DFT results

Ga7AlP2As6 in R3m, Fe substituting for Ga (site 6 of 7), 1 in 21; r²SCAN; net spin magnetic moment per cell 5 μB; maximum spin magnetic moment on a single atom 3.601 μB
SrIr$_2$Si$_2$ in I4/mmm, tetragonal, (100) surface, film 4.1 angstroms in thickness; BLYP; calculated VBM–CBM gap 0.0 eV
V2Pd5 in C2/c, (001) surface, 7.0 Å film; HSE06; density of states within about 0.2 eV of the Fermi energy 0.352 states/eV per atom; DOS spin polarization near E$_F$ 0.34 %; maximum spin magnetic moment on a single atom 1.881 μB
ScRhPt2 in P4/mmm, #123; rev-vdW-DF2; density of states within about 0.4 eV of the Fermi energy 0.796 states/eV per atom
Au$_6$CuIn$_3$ in R$\bar{3}$, rhombohedral, Pd at the Au position (Pd$_{Au}$) (next to 5 Au, 1 Cu and 5 In), on 1 of 24 sublattice sites; r²SCAN; energy of substitution -0.5 eV
Sr$_2$Ca$_6$Ir in Fm$\bar{3}$m, cubic, Pt at the Ir position (Pt$_{Ir}$), on 1 of 4 sublattice sites; r²SCAN; density of states within about 0.4 eV of the Fermi energy 0.872 states/eV per atom
Ta$_3$W$_3$Mo in R3m, rhombohedral, (11$\bar{2}$0) surface, film 6.8 angstroms in thickness; HSE06; calculated VBM–CBM gap 0.0 eV
BiTaO4 in P-1, Ge substituting for Ta (site 1 of 2), 1 in 4; HSE06; energy of substitution 6.9 eV
Zn$_3$Al$_3$As$_2$PS$_3$ in Cm, monoclinic; r²SCAN; Debye temperature from elastic constants 405.4 K
Ti$_6$BP$_2$ in P$\bar{6}$2m, hexagonal, neutral Ti monovacancy (V$_{Ti}$) (12-fold site), 27 atoms/cell; HSE06; density of states within about 0.4 eV of the Fermi energy 0.429 states/eV per atom
NiPtBi2 in P-3m1, (11-20) surface, 8.5 Å film; N12; calculated VBM–CBM gap 0.0 eV
NbGa in I41/amd; HSE06 (remark: doubtful: it includes the strain energy of another functional's geometry); formation energy from the elements -0.4 eV per atom
Sr$_3$MgIn$_2$ in P4/mmm, tetragonal; vdW-DF-cx (remark: doubtful); density of states within about 0.2 eV of the Fermi energy 0.702 states/eV per atom
WSnS$_3$Se in Imm2, orthorhombic; MACE-MPA-0 (machine-learned potential); Voigt–Reuss–Hill shear modulus 24.25 GPa; Young's modulus (Voigt–Reuss–Hill average) 61.24 GPa; polycrystalline Poisson's ratio ν (Hill average) 0.263; longitudinal sound velocity v$_l$ (polycrystalline) 3.619 km/s; polycrystalline transverse sound velocity 2.052 km/s; Debye temperature from elastic constants 239.0 K
TaPd$_2$ in I4/mmm, tetragonal, (001) surface, film 16.7 angstroms in thickness; optPBE-vdW; density of states within about 0.2 eV of the Fermi energy 0.658 states/eV per atom
K$_3$OBr in P4/mbm, tetragonal; evGW@r2SCAN; calculated max. energy gap near E$_F$ 3.042 eV; calculated HOMO-LUMO energy gap ΔE$_{HL}$ 3.042 eV
Ba$_2$Zn$_2$AsSbF$_2$ in P4mm, tetragonal, neutral Sb monovacancy (V$_{Sb}$), 32-site supercell, all Δμ = 0 relative to the elemental phases; r2SCAN+rVV10; energy of formation 2.4 eV
Zr$_3$TiN$_4$ in I4/mmm, tetragonal, P at the N position (P$_{N}$) (next to 1 Ti and 5 Zr), on 1 of 16 sublattice sites; HSE06; density of states within about 0.4 eV of the Fermi energy 0.331 states/eV per atom
Sn4OF6 in P212121, (010) surface, 10.7 Å film; HSE06; calculated VBM–CBM gap 4.3 eV
Hf$_8$Sn in I4/mmm, tetragonal, (100) surface, film 14.2 angstroms in thickness; PBEsol; density of states within about 0.2 eV of the Fermi energy 1.122 states/eV per atom
Ge$_2$Si$_3$C$_3$ in Amm2, orthorhombic, neutral Si antisite on the C site (Si$_{C}$) (site 2 of 2), 32-site supercell, all Δμ = 0 relative to the elemental phases; PBEsol; energy of formation 0.5 eV
Ti$_3$Rh$_3$Pt$_3$CuPd$_2$ in P$\bar{1}$, triclinic; PBEsol; formation energy from the elements -0.7 eV per atom
Co2Ge3Sn in Aem2; PET-OMat-S (machine-learned potential); bulk modulus K 114 GPa
Ti$_4$N$_2$AsSb in P$\bar{6}$m2, hexagonal; OFR2; density of states within about 0.4 eV of the Fermi energy 0.511 states/eV per atom